Calculated properties

Calculations on FePdNi (space group P-6m2) with EAM (force field) yield a bulk modulus of 147 GPa.

With SCAN, we obtain for cubic PbCsCl₃ (space group Pm3̄m, no. 221) (-1% biaxial strain in the (001) plane) a mean electron mass of 0.27 electron masses.

With r²SCAN, we obtain for ScFeSb (space group P63mc) (spins ferromagnetic) a net moment of 0.64 μB per atom.

With vdW-DF-C09, we obtain for MgTiHgGa (space group Pmmm) a bulk modulus of 98 GPa.

With PBEsol+D3(BJ), we obtain for monoclinic Hg₂MgS₃ (space group Cc, no. 9) (-2.4% uniaxial strain along [010]) a volume of 23.7 Å³ per atom.

With HSE06+BSE, we obtain for tetragonal Lu₂Sr₂O₅ (space group P4/mmm, no. 123) a refractive index at 589 nm with excitons of 2.050.

With GGA-PBEsol, we obtain for monoclinic TiCdBaSe₄ (space group P2₁/m, no. 11) a calculated band gap of 1.19 eV.

With MACE-MPA-0 (machine-learned potential), we obtain for monoclinic Ta₂Lu₃Y₃O₁₄ (space group C2, no. 5) a shear modulus (Hill average) of 82.31 GPa, a Young's modulus (Hill average) of 206.7 GPa, a Poisson's ratio (Hill average) of 0.256, a longitudinal speed of sound in a polycrystal of 5.660 km/s, a transverse speed of sound in a polycrystal of 3.243 km/s and an elastic Debye temperature of 452.9 K.

Calculations on MnSn6 (space group Cmcm) with PET-OMat-S (machine-learned potential) (remark: without LO-TO splitting) yield a top optical phonon of 177 cm⁻¹.

With PET-OMAD-S (machine-learned potential), we obtain for trigonal Al₆RhIrMo₄ (space group P3̄m1, no. 164) a volume of 14.3 Å³ per atom.

Calculations on orthorhombic PdNbSi (space group Pnma, no. 62) (+2% uniaxial strain along [100]) with r²SCAN yield a volume of 15.2 Å³ per atom.

With GGA-PBEsol, we obtain for cubic Ir₇Fe (space group Fm3̄m, no. 225) (remark: not the ground state) a volume of 13.8 Å³ per atom.